First-principles data

With r²SCAN on HSE06 geometries, we obtain for Ga on In's site next to Mo on In's site in bixbyite In2O3 (Ia-3) (charge +1, spin 1, on the In site with 6 O at a mean 2.18 Å and the In site with 6 O at a mean 2.19 Å, about C1 symmetry, nucleus: In with 6 O at 2.13 to 2.27 Å, 3.33 Å from the atom with the most spin) (remark: the isotropic part lacks core polarization) an isotropic part of the ¹¹⁵In hyperfine interaction of 110 MHz and a ¹¹⁵In dipolar hyperfine coupling T (A∥ = A_iso + 2T) of 1.16 MHz.

Calculations on Ga on P's site in zinc-blende InP (F-43m) (charge +3, spin 1/2, about Cs symmetry, nucleus: In with 3 P at 2.51 to 2.56 Å and 1 Ga at 2.78 Å, 2.78 Å from the atom with the most spin, mean of 2 alike) with DD-PBE0 on HSE06 geometries (remark: this charge is never the stable one; the isotropic part lacks core polarization) yield an isotropic part of the ¹¹⁵In hyperfine interaction of 273 MHz and a ¹¹⁵In dipolar hyperfine coupling T (A∥ = A_iso + 2T) of 63.0 MHz.